First-principles data

With r2SCAN, we obtain for neutral V_O in CdO6PtRh2 (Cmmm, orthorhombic) (O-rich) a defect formation energy of 2.68 eV.